First-principles data

r2SCAN-D4//ωB97X-D3(BJ) gives the Si(OCH₃)₄···Cl pre-reaction complex for gas-phase abstraction leading to Si(OCH₂)(OCH₃)₃ + HCl (spin multiplicity 2) (remark: not checked against measurements) a relative enthalpy at 298 K (vs. separated reactants) of -42.9 kJ/mol.

HISS gives a tantalum interstitial defect (Taᵢ) in gallium(III) nitride (GaN) (spin magnetic moments of 0 and 1 μB in charge states +3 and +2, respectively) (remark: the same atoms are lower as another defect; such values missed their lab check) a spectral width of the emission at T = 0 K (e⁻ capture, initial q = +3) of 0.33 eV and a full width at half maximum of the emission band at 0 K for hole capture at charge +2 of 0.30 eV.